H3O⁺-mediated acid hydrolysis of SiCl2(OH)-Cl at the silicon–chlorine bond in aqueous media, plus 3 explicit H2O, etchant conc. 1 M, proceeding associatively
functional: ωB97M-V/SMD//B3LYP-D4
remark: this method missed its lab check; probably too high, as the hydronium must stay beside the bond
electronic energy ΔE of the product complex referenced to the free reactants: -43.6 kJ/mol

aq. H2O2 oxidation of Ge(SiH3)(OH)2-SiH3 (Ge-Si bond, SiGe cluster model), stepwise oxidative pathway, 1 M etchant, 3 added explicit waters
functional: ωB97M-V/SMD//B3LYP-D4
remark: this method missed its lab check
electronic energy ΔE of the product complex referenced to the free reactants: -501.9 kJ/mol

HF2⁻-mediated Si–N bond breaking in the Si(OH)3-NHSiH3 cluster model of silicon nitride in water, plus 3 explicit H2O, etchant conc. 1 M, proceeding associatively
functional: ωB97M-V/SMD//B3LYP-D4
remark: this method missed its lab check
electronic energy ΔE of the product complex referenced to the free reactants: -97.2 kJ/mol

the aqueous cleavage of the Si-O bond of Si(OH)-O at a corner of the prism Si6O9, on the edge between its two triangles, whose other corners bear H (a cluster model of SiO2) by water (helped by H3PO4), 3 further explicit waters, etchant at 1 mol/L, associative path
functional: ωB97M-V/SMD//B3LYP-D4
remark: this method missed its lab check
electronic energy ΔE of the product complex referenced to the free reactants: -26.5 kJ/mol

the aqueous cleavage of the Si-Si bond of Si(OSiH3)(SiH3)(OH)-SiH3 (a cluster model of silicon with oxygen) by water, 3 further explicit waters, in pure water, associative path
functional: ωB97M-V/SMD//B3LYP-D4
remark: this method missed its lab check
electronic energy ΔE of the product complex referenced to the free reactants: -143.6 kJ/mol

aqueous-phase cleavage of the SiHF-Si backbond by HF on an edge of the H-capped Si10 cage model of Si(100), plus 3 explicit H2O, etchant conc. 1 M, proceeding associatively
functional: ωB97M-V/SMD//B3LYP-D4
remark: this method missed its lab check
electronic energy ΔE of the product complex referenced to the free reactants: -109.1 kJ/mol

splitting of the Si–N linkage of Si(NH2)2(OH)-NHSiH3 (a molecular model of silicon nitride) by a pair of HF molecules in aqueous media, with 3 extra water molecules treated explicitly, 1 mol L⁻¹ preassembled etchant, via an associative pathway
functional: ωB97M-V/SMD//B3LYP-D4
remark: this method missed its lab check
electronic energy ΔE of the product complex referenced to the free reactants: -220.3 kJ/mol

aqueous reaction Si(NH2)2(OH)-N(SiH3)2 + HF + H3O⁺ (Si–N cleavage, silicon nitride cluster model), with 3 extra water molecules treated explicitly, 1 mol L⁻¹ preassembled etchant, via an associative pathway
functional: ωB97M-V/SMD//B3LYP-D4
remark: this method missed its lab check
electronic energy ΔE of the product complex referenced to the free reactants: -213.7 kJ/mol

aqueous-phase Si–O bond cleavage by H2O in a Si(OSiH3)2(CH3)-OSiH3 cluster model of low-k organosilicate glass, associative pathway in pure water, 3 extra explicit H2O
functional: ωB97M-V/SMD//B3LYP-D4
remark: this method missed its lab check
electronic energy ΔE of the product complex referenced to the free reactants: -21.7 kJ/mol

the aqueous cleavage of the Ga-O bond of Ga(OH)2(H2O)-OGa(OH)2(H2O) (a cluster model of Ga2O3) by NH2OH (by its O), 3 further explicit waters, etchant at 1 mol/L, a path on which the metal first binds the new group
functional: ωB97M-V/SMD//B3LYP-D4
remark: this method missed its lab check; includes the metal's uptake of water; the metal may hold too few waters; forms with a further bridge, which can be much lower, were left out
electronic energy ΔE of the product complex referenced to the free reactants: -77.0 kJ/mol

aqueous cleavage of the Sn-O bond of Sn(OH)3-OZn(OH)(H2O)2 (a cluster model of an oxide of In, Ga, Zn or Sn, such as IGZO or ITO) by HF with H3O⁺, route starting with metal binding of the new group, in 1 M pre-associated etchant with 3 extra explicit solvent waters
functional: ωB97M-V/SMD//B3LYP-D4
remark: this method missed its lab check; includes the metal's uptake of water; the metal may hold too few waters; forms with a further bridge, which can be much lower, were left out
electronic energy ΔE of the product complex referenced to the free reactants: -243.1 kJ/mol

wet-etch step in which aqueous OH⁻ breaks the Si-H bond of SiGe (modeled as the cluster Si(GeH3)2(SiH3)-H), plus 3 explicit H2O, etchant conc. 1 M, proceeding associatively
functional: ωB97M-V/SMD//B3LYP-D4
remark: this method missed its lab check
electronic energy ΔE of the product complex referenced to the free reactants: -87.1 kJ/mol

aqueous-phase reaction of F⁻ with Si(OH)3-SiH2OH (Si cluster model) that breaks the Si-Si bond, plus 3 explicit H2O, etchant conc. 1 M, proceeding associatively
functional: ωB97M-V/SMD//B3LYP-D4
remark: this method missed its lab check
electronic energy ΔE of the product complex referenced to the free reactants: -185.9 kJ/mol

the aqueous cleavage of the Si-O bond of Si(OSi(OH)3)F2-OSi(OH)3 (a cluster model of SiO2) by water, 3 further explicit waters, in pure water, associative path
functional: ωB97M-V/SMD//B3LYP-D4
remark: this method missed its lab check
electronic energy ΔE of the product complex referenced to the free reactants: -42.8 kJ/mol

the aqueous cleavage of the Si-C bond of Si(OH)3-C≡CH (a cluster model of a low-k film, as made or after a plasma) by F⁻, 3 further explicit waters, etchant at 1 mol/L, associative path
functional: ωB97M-V/SMD//B3LYP-D4
remark: this method missed its lab check
electronic energy ΔE of the product complex referenced to the free reactants: -94.9 kJ/mol

aqueous cleavage of the Al-O bond of Al(OH)2(H2O)-OSi(OH)3 (a cluster model of a silicate of Al) by HO2⁻ (keeping its O-O bond), 3 additional explicit H₂O, etchant at 1 mol L⁻¹, path starting with binding of the new group at the metal center
functional: ωB97M-V/SMD//B3LYP-D4
remark: this method missed its lab check; includes the metal's uptake of water; the metal may hold too few waters; forms with a further bridge, which can be much lower, were left out
electronic energy ΔE of the product complex referenced to the free reactants: -114.2 kJ/mol

the aqueous cleavage of the Si-Si bond of SiH2(OH)-SiH3 (a cluster model of silicon) by F⁻, 3 further explicit waters, etchant at 1 mol/L, associative path
functional: ωB97M-V/SMD//B3LYP-D4
remark: this method missed its lab check
electronic energy ΔE of the product complex referenced to the free reactants: -129.0 kJ/mol

reaction of the OH⁻ anion with Ge(GeH3)2(OH)–SiH3 (model compound for SiGe) that cleaves the Ge–Si linkage in water, plus 3 explicit H2O, etchant conc. 1 M, proceeding associatively
functional: ωB97M-V/SMD//B3LYP-D4
remark: this method missed its lab check
electronic energy ΔE of the product complex referenced to the free reactants: -56.9 kJ/mol

cleavage of the Si–O bond by the oxygen atom of NH2OH in a Si(OH)3-OSiH3 cluster representing SiO2 in water, plus 3 explicit H2O, etchant conc. 1 M, proceeding associatively
functional: ωB97M-V/SMD//B3LYP-D4
remark: this method missed its lab check
electronic energy ΔE of the product complex referenced to the free reactants: -16.7 kJ/mol

the aqueous cleavage of the Si-O bond of Si(OH)2F-OSiH3 (a cluster model of SiO2) by acetic acid, 3 further explicit waters, etchant at 1 mol/L, associative path
functional: ωB97M-V/SMD//B3LYP-D4
remark: this method missed its lab check
electronic energy ΔE of the product complex referenced to the free reactants: -12.7 kJ/mol

rupture of the Si–O linkage of Si(OSiH3)2F-OSiH3 (a molecular model of SiO2) on attack by HF together with CH3COOH in water, with 3 extra water molecules treated explicitly, 1 mol L⁻¹ preassembled etchant, via an associative pathway
functional: ωB97M-V/SMD//B3LYP-D4
remark: this method missed its lab check
electronic energy ΔE of the product complex referenced to the free reactants: -40.6 kJ/mol

attack of H3PO4(aq) that breaks the Si–N bond of Si(NH2)2F-NHSiH3 (a cluster representing silicon nitride), no further explicit waters, etchant at 1 mol/L, associative path
functional: ωB97M-V/SMD//B3LYP-D4
remark: this method missed its lab check
electronic energy ΔE of the product complex referenced to the free reactants: -134.8 kJ/mol

hydrolytic Si–N scission mediated by aqueous H3PO4 in a Si(NHSiH3)3-NH2 cluster representing silicon nitride, plus 3 explicit H2O, etchant conc. 1 M, proceeding associatively
functional: ωB97M-V/SMD//B3LYP-D4
remark: this method missed its lab check
electronic energy ΔE of the product complex referenced to the free reactants: -136.0 kJ/mol

aqueous cleavage of the Si-N bond of Si(NH2)2-NH in the ring Si(NH2)2NH(SiH2NH) (a cluster model of silicon nitride) by F⁻, plus 3 explicit H2O, etchant conc. 1 M, proceeding associatively
functional: ωB97M-V/SMD//B3LYP-D4
remark: this method missed its lab check
electronic energy ΔE of the product complex referenced to the free reactants: -143.6 kJ/mol

aqueous-phase H3O⁺-promoted hydrolysis of the Si–O linkage in a Si(NH2)2(OH)-OSiH3 cluster representing silicon oxynitride, plus 3 explicit H2O, etchant conc. 1 M, proceeding associatively
functional: ωB97M-V/SMD//B3LYP-D4
remark: this method missed its lab check
electronic energy ΔE of the product complex referenced to the free reactants: -143.1 kJ/mol

combined attack of HF and H3O⁺ on a Si(OSiH3)F2-OSiH3 cluster representing SiO2 with Si–O bond rupture in aqueous medium, with 3 extra water molecules treated explicitly, 1 mol L⁻¹ preassembled etchant, via an associative pathway
functional: ωB97M-V/SMD//B3LYP-D4
remark: this method missed its lab check
electronic energy ΔE of the product complex referenced to the free reactants: -35.3 kJ/mol

the aqueous cleavage of the Si-O bond of Si(OSiH3)(OH)2-OSiH3 (a cluster model of SiO2) by HF with acetic acid, 3 further explicit waters, etchant at 1 mol/L, its parts already together, associative path
functional: ωB97M-V/SMD//B3LYP-D4
remark: this method missed its lab check
electronic energy ΔE of the product complex referenced to the free reactants: -60.3 kJ/mol

the aqueous oxidation of the Si-Sn bond of SiH2(OH)-SnH3 (a cluster model of SiGeSn) by HO2⁻, 3 further explicit waters, etchant at 1 mol/L, multistep oxidation
functional: ωB97M-V/SMD//B3LYP-D4
remark: this method missed its lab check
electronic energy ΔE of the product complex referenced to the free reactants: -516.3 kJ/mol

the aqueous cleavage of the Si-O bond of Si(OSiH3)(OH)2-OSiH3 (a cluster model of SiO2) by HF, 6 further explicit waters, etchant at 1 mol/L, associative path
functional: ωB97M-V/SMD//B3LYP-D4
remark: this method missed its lab check
electronic energy ΔE of the product complex referenced to the free reactants: -61.0 kJ/mol

Si-O bond breaking (Zr silicate cluster: Si(OH)3-OZr(OH)3, etchant: HF + H3O⁺, solvent: water), with 3 extra water molecules treated explicitly, 1 mol L⁻¹ preassembled etchant, via an associative pathway
functional: ωB97M-V/SMD//B3LYP-D4
remark: this method missed its lab check; includes the metal's uptake of water; the metal may hold too few waters; forms with a further bridge, which can be much lower, were left out
electronic energy ΔE of the product complex referenced to the free reactants: -159.8 kJ/mol

aqueous Si–N hydrolysis of the Si(NH2)(OH)2-N(SiH3)2 cluster model of SiN_x with water as the attacking species, associative pathway in pure water, 3 extra explicit H2O
functional: ωB97M-V/SMD//B3LYP-D4
remark: this method missed its lab check
electronic energy ΔE of the product complex referenced to the free reactants: -96.3 kJ/mol

B-O bond-breaking reaction in wet etching of borosilicate glass (modeled as a B(OH)F-OSi(OH)3 cluster) by aqueous HF, plus 3 explicit H2O, etchant conc. 1 M, proceeding associatively
functional: ωB97M-V/SMD//B3LYP-D4
remark: this method missed its lab check
electronic energy ΔE of the product complex referenced to the free reactants: -66.6 kJ/mol